Simulation summary

- Ba$_{4}$Se$_{3}$ in R$\bar{3}$m, #166: PET-OMat-S (machine-learned potential) formation energy per atom -1.71 eV/atom
- KGaOSe in Pmm2: SevenNet-0 (machine-learned potential) formation energy per atom -1.20 eV/atom
- LaCr$_{2}$Ga$_{2}$ in I4/mmm, #139: r2SCAN (remark: doubtful: it includes the strain energy of another functional's geometry) formation energy per atom -0.25 eV/atom
- AlGaV2O8 in P-1: r2SCAN formation energy per atom -2.59 eV/atom
- WPt$_{3}$Se$_{8}$ in C2/m, #12: r2SCAN+rVV10 formation energy per atom -0.33 eV/atom
- cubic perovskite TlNiF$_{3}$: r2SCAN (remark: not the ground state) formation energy per atom -2.12 eV/atom
- ordered TaSe$_{0.75}$S$_{1.25}$ in Cm, #8, ordered, space group Cm, 50% unlike pairs: r2SCAN+D3(BJ) formation energy per atom -1.13 eV/atom
- ZrTi$_{2}$Pd$_{5}$ in I4/mmm, #139: PBEsol formation energy per atom -0.65 eV/atom